Computed values

orthorhombic BaGe2O3 in Imma by DFT-HSE06 -> density 4.898 g/cm³, mean distance to the nearest neighbour 2.013 Å, lattice constant a 6.274 Å, lattice constant b 7.864 Å, lattice constant c 9.086 Å, mean distance from the Ge site to its 3 nearest neighbours 1.883 Å
hexagonal AsSCl in P63mc by rev-vdW-DF2 -> density 3.475 g/cm³, mean distance to the nearest neighbour 2.564 Å, lattice constant a 3.627 Å, lattice constant c 11.95 Å, mean distance from the S site to its 3 nearest neighbours 2.494 Å
TeAsF in P3m1 by HSE06+D3 -> density 5.745 g/cm³, mean distance to the nearest neighbour 2.506 Å, lattice constant a 3.770 Å, lattice constant c 5.200 Å, mean distance from the F site to its 3 nearest neighbours 2.410 Å
orthorhombic ScIr2AgB2 in Cmmm by DFT-r2SCAN -> density 11.28 g/cm³, mean distance to the nearest neighbour 2.318 Å, lattice constant a 5.391 Å, lattice constant b 9.248 Å, lattice constant c 3.301 Å, mean distance from the Ag site to its 4 nearest neighbours 2.530 Å
fct iron platinum by DFT-r2SCAN -> density 14.99 g/cm³, mean distance to the nearest neighbour 2.685 Å, lattice constant a 2.728 Å, lattice constant c 3.734 Å, mean distance from the Fe site to its 12 nearest neighbours 2.699 Å [lab value: a = 2.719, c = 3.722 Å (ordered FePt, small tetragonal cell); FePt (tetraferroplatinum, P4/mmm): density = 15.07 g/cm³]
rhombohedral Ca4As2BrI in R-3m by DFT-r2SCAN -> density 3.617 g/cm³, mean distance to the nearest neighbour 3.005 Å, lattice constant a 4.348 Å, lattice constant c 43.49 Å, mean distance from the Ca site to its first shell of neighbours 3.014 Å
tetragonal VCuGa2 in P4/mmm by DFT-r2SCAN -> density 7.905 g/cm³, mean distance to the nearest neighbour 2.637 Å, lattice constant a 3.843 Å, lattice constant c 3.612 Å, mean distance from the V site to its 12 nearest neighbours 2.664 Å
tetragonal Ca2Ag2SeTeF2 in P4mm by DFT-HSE06 -> density 5.670 g/cm³, mean distance to the nearest neighbour 2.599 Å, lattice constant a 4.097 Å, lattice constant c 9.430 Å, mean distance from the Ca site to its 4 nearest neighbours 2.394 Å
AgCuGa2 in Pmm2 by DFT-r2SCAN -> density 8.417 g/cm³, mean distance to the nearest neighbour 2.680 Å, lattice constant a 2.771 Å, lattice constant b 4.747 Å, lattice constant c 4.663 Å, mean distance from the Ga site to its 12 nearest neighbours 2.793 Å
trigonal Y2HfAs3 in P-3m1 by DFT-r2SCAN -> density 7.075 g/cm³, mean distance to the nearest neighbour 2.807 Å, lattice constant a 3.997 Å, lattice constant c 9.855 Å, mean distance from the As site to its 6 nearest neighbours 2.834 Å
triclinic RuPb4P4 in P1 by DFT-r2SCAN -> density 7.922 g/cm³, mean distance to the nearest neighbour 2.504 Å, lattice constant a 5.615 Å, lattice constant b 6.391 Å, lattice constant c 6.992 Å, mean distance from the Pb site to its 4 nearest neighbours 2.728 Å
hexagonal Pd2Ni3In3 in P-62m by DFT-r2SCAN -> density 9.471 g/cm³, mean distance to the nearest neighbour 2.540 Å, lattice constant a 6.374 Å, lattice constant c 3.655 Å, mean distance from the Ni site to its 12 nearest neighbours 2.879 Å
tetragonal SnB2Se4 in I422 by DFT-PBEsol -> density 5.201 g/cm³, mean distance to the nearest neighbour 2.215 Å, lattice constant a 7.301 Å, lattice constant c 5.465 Å, mean distance from the Sn site to its 8 nearest neighbours 3.097 Å
rhombohedral Sc2SbS in R-3m by DFT-r2SCAN -> density 4.751 g/cm³, mean distance to the nearest neighbour 2.720 Å, lattice constant a 3.886 Å, lattice constant c 19.55 Å, mean distance from the S site to its 6 nearest neighbours 2.664 Å
cubic La7Al in Fm-3m by DFT-r2SCAN -> density 6.258 g/cm³, mean distance to the nearest neighbour 3.606 Å, lattice constant a 10.20 Å, mean distance from the Al site to its 12 nearest neighbours 3.606 Å
monoclinic In2Ga2AlAs2Sb3 in Cm by DFT-r2SCAN -> density 5.287 g/cm³, mean distance to the nearest neighbour 2.583 Å, lattice constant a 14.32 Å, lattice constant b 4.327 Å, lattice constant c 10.60 Å, β of the conventional cell 119.3 °
tetragonal ZrTaNbRu3 in P4mm by DFT-r2SCAN -> density 11.33 g/cm³, mean distance to the nearest neighbour 2.719 Å, lattice constant a 3.123 Å, lattice constant c 10.04 Å, mean distance from the Zr site to its 8 nearest neighbours 2.878 Å
SrSnS2 in Pmc21 by rVV10 -> density 4.144 g/cm³, mean distance to the nearest neighbour 2.824 Å, lattice constant a 4.217 Å, lattice constant b 4.272 Å, lattice constant c 12.03 Å, mean distance from the Sr site to its 3 nearest neighbours 3.003 Å
Au3Cu2Sn in R32 by DFT-r2SCAN -> density 12.71 g/cm³, mean distance to the nearest neighbour 2.628 Å, lattice constant a 6.352 Å, lattice constant c 9.388 Å, mean distance from the Cu site to its 6 nearest neighbours 2.621 Å
triclinic AlPOS3 in P1 by DFT-r2SCAN -> density 2.244 g/cm³, mean distance to the nearest neighbour 1.830 Å, lattice constant a 5.263 Å, lattice constant b 5.605 Å, lattice constant c 5.685 Å, mean distance from the Al site to its first shell of neighbours 1.768 Å
tetragonal Ni3In in I4/mmm by DFT-r2SCAN -> density 9.586 g/cm³, mean distance to the nearest neighbour 2.581 Å, lattice constant a 3.794 Å, lattice constant c 7.000 Å, mean distance from the Ni site to its 12 nearest neighbours 2.615 Å
tetragonal Hf2N2O in I4/mmm by DFT-r2SCAN -> density 7.767 g/cm³, mean distance to the nearest neighbour 2.016 Å, lattice constant a 3.980 Å, mean distance from the Hf site to its 5 nearest neighbours 2.094 Å
monoclinic ZrPbTeSe6 in Cm by DFT-PBEsol -> density 6.510 g/cm³, mean distance to the nearest neighbour 2.728 Å, lattice constant a 13.43 Å, lattice constant b 3.842 Å, lattice constant c 8.985 Å, β of the conventional cell 98.09 °
SrCaIr2Fe2Ge4 in C222 by DFT-r2SCAN -> density 8.335 g/cm³, mean distance to the nearest neighbour 2.606 Å, lattice constant a 5.796 Å, lattice constant b 10.79 Å, lattice constant c 5.823 Å, mean distance from Ca to its 16 nearest neighbours 3.288 Å